DFT results

Crystal	Symmetry	System	Method	Remark	Result
orthorhombic C5H3I2N	Fmm2	pressurized to 3 GPa	r2SCAN+D3(BJ)	-	harmonic mean of the directional hole effective masses 0.759 m0
tetragonal Au4Si	I-42m	-	WC	-	density of electronic states g(E) within roughly 0.2 eV on either side of the Fermi level 0.117 states/eV per atom
tetragonal SnCd2S2Se	I4mm	(110)-plane biaxial strain: +1.5%	SevenNet-0 (machine-learned potential)	doubtful: it relaxed to a cell whose proportions differ from the given one's by over 8%	V/N 24.6 Å^3/atom
rhombohedral Y3Fe2Co6Ni	R-3m	-	WC	-	magnetization M 0.96 μB/atom
NaClF	I4/mmm	-1.6% biaxial strain in the (110) plane	HSE06	-	strain-induced change in total energy 1.649 meV/atom; average in-plane stress (tensile positive) -0.743 GPa
ScAuIn5	P4/mmm	-2% uniaxial strain along [001]	PBEsol	-	density of electronic states g(E) within roughly 0.2 eV on either side of the Fermi level 0.442 states/eV per atom; strain-induced change in total energy 1.879 meV/atom; uniaxial stress σ (positive in tension) -1.326 GPa
orthorhombic WRu6Ti5	Cmmm	-	LDA	-	V/N 14.0 Å^3/atom
rhombohedral Sr2AuP	R3m	lattice fixed to that of Ba2AuP	HSE06	-	bulk modulus B 14 GPa